Computed values

Ca4AuZr3V8O32 (Cm)
functional: r²SCAN
calculated density: 4.19 g/cm³
decomposition energy ΔE$_{d}$ (compound minus competing phases): 66 meV per atom
cohesive energy of the solid: 6.04 eV atom⁻¹

tetragonal La$_{5}$SnSe$_{4}$ (I4/m, no. 87)
functional: r²SCAN+rVV10
calculated density: 6.32 g/cm³
decomposition energy ΔE$_{d}$ (compound minus competing phases): 2 meV per atom
cohesive energy of the solid: 5.56 eV atom⁻¹
N(E$_{F}$): 0.47 per eV per atom

BiAsTeSe2 (R3m)
functional: r²SCAN+rVV10
calculated density: 6.81 g/cm³
decomposition energy ΔE$_{d}$ (compound minus competing phases): 10 meV per atom
cohesive energy of the solid: 2.94 eV atom⁻¹

SnV2O7 (Pa-3)
functional: r²SCAN
calculated density: 3.27 g/cm³
decomposition energy ΔE$_{d}$ (compound minus competing phases): 0 meV per atom
cohesive energy of the solid: 5.54 eV atom⁻¹

hexagonal SrMg$_{3}$Ag$_{2}$ (P6/mmm, no. 191)
functional: r²SCAN+rVV10
calculated density: 4.37 g/cm³
decomposition energy ΔE$_{d}$ (compound minus competing phases): 1 meV per atom
cohesive energy of the solid: 2.48 eV atom⁻¹
N(E$_{F}$): 0.44 per eV per atom

tetragonal Bi$_{3}$O$_{2}$Se$_{3}$ (I4/mmm, no. 139)
functional: r²SCAN+rVV10
calculated density: 8.24 g/cm³
decomposition energy ΔE$_{d}$ (compound minus competing phases): 39 meV per atom
cohesive energy of the solid: 3.48 eV atom⁻¹

cubic Li$_{2}$MgAg (F$\bar{4}$3m, no. 216)
functional: r²SCAN
calculated density: 3.45 g/cm³
decomposition energy ΔE$_{d}$ (compound minus competing phases): 7 meV per atom
cohesive energy of the solid: 2.08 eV atom⁻¹
N(E$_{F}$): 0.38 per eV per atom

tetragonal BaPdF$_{4}$ (I4/mcm, no. 140)
functional: r²SCAN
calculated density: 5.11 g/cm³
decomposition energy ΔE$_{d}$ (compound minus competing phases): -9 meV per atom
cohesive energy of the solid: 4.43 eV atom⁻¹
observed: density = 5.16 g/cm³ (KBrF4 type, X-ray)

rhombohedral HoSc$_{2}$Fe$_{9}$ (R$\bar{3}$m, no. 166)
functional: r²SCAN
calculated density: 7.18 g/cm³
decomposition energy ΔE$_{d}$ (compound minus competing phases): 12 meV per atom
N(E$_{F}$): 0.60 per eV per atom

2H delafossite CuCoO$_{2}$
functional: r²SCAN+U+rVV10
calculated density: 6.60 g/cm³
decomposition energy ΔE$_{d}$ (compound minus competing phases): -9 meV per atom

triclinic SiAsS (P$\bar{1}$, no. 2)
functional: r²SCAN+rVV10
calculated density: 3.22 g/cm³
decomposition energy ΔE$_{d}$ (compound minus competing phases): 67 meV per atom
cohesive energy of the solid: 4.00 eV atom⁻¹

monoclinic CrV$_{2}$O$_{5}$ (C2/c, no. 15)
functional: r²SCAN
calculated density: 4.83 g/cm³
decomposition energy ΔE$_{d}$ (compound minus competing phases): 9 meV per atom
cohesive energy of the solid: 5.97 eV atom⁻¹